Calculated properties

r2SCAN on HSE06 geometries gives an O interstitial (Oᵢ) in monoclinic InGaZnO₄ [P2/m, monoclinic] (Ga/Zn order: rows, defect charge: -1, electron spin S: 1/2, approx. point group: Cs) (remark: this charge is never the stable one; the state is in doubt) a net spin on all the Ga atoms of 0.00 electrons, a net spin on all the In atoms of 0.00 electrons, a net spin on all the O atoms of 1.01 electrons and a net spin on all the Zn atoms of 0.00 electrons.
DD-PBE0 on HSE06 geometries gives P incorporated on the O sublattice (P_O) in monoclinic Ga₂O₃ (0 charge state, spin-1/2, at the O site with 3 Ga neighbors at an average distance of 1.91 Å, near-Cs symmetry) (remark: this charge is never the stable one) a net spin on all the Ga atoms of 0.08 electrons, a net spin on all the O atoms of 0.26 electrons and a net spin on all the P atoms of 0.67 electrons.
DD-PBE0 on HSE06 geometries predicts that Sb incorporated on the Ga sublattice (Sb_Ga) in GaN (+1 charge state, S = 1/2, near-C3v symmetry) has a net spin on all the Ga atoms of 0.07 electrons, a net spin on all the N atoms of 0.74 electrons and a net spin on all the Sb atoms of 0.19 electrons.